| crystal | symmetry | case | theory | result |
|---|---|---|---|---|
| HfScNbB6 | P-6m2 | - | OFR2 | DOS within ~0.4 eV of E_F 0.116 states/eV per atom; mixing energy relative to Sc2NbB6 and Hf2NbB6 in the P6/mmm structure -30.79 meV/atom |
| Ir9ZrHf2 | P4/mmm | Ta on the Hf site (Ta_Hf), substitution level 1/4 | vdW-DF-C09 | DOS within ~0.4 eV of E_F 0.681 states/eV per atom |
| Al12MoW2Ti | Pmm2 | neutral O in an interstitial position (O_i), 32-atom supercell | HSEsol+SOC | DOS within ~0.4 eV of E_F 0.215 states/eV per atom |
| GaTi4Ge7 | C2 | neutral Ti-site vacancy (V_Ti) (next to 10 Ge), 48-atom supercell | GAM | DOS within ~0.4 eV of E_F 0.340 states/eV per atom |
| Pd5YMgP2 | P4/mmm | Ni on the Pd site (Ni_Pd) (14-fold site), substitution level 1/20 | HSE06 | DOS within ~0.4 eV of E_F 0.189 states/eV per atom |
| Au2Pd9Mn | P4/mmm | - | LDA | DOS within ~0.4 eV of E_F 1.178 states/eV per atom; maximum site-projected spin moment 3.772 Bohr magnetons |
| Al3Rh2Hf3 | P-62m | In on the Al site (In_Al), substitution level 1/9 | HISS | DOS within ~0.4 eV of E_F 0.343 states/eV per atom |
| InAu2AgSb2 | P-4m2 | neutral Au-site vacancy (V_Au), 24-atom supercell | HSEsol | DOS within ~0.4 eV of E_F 0.333 states/eV per atom |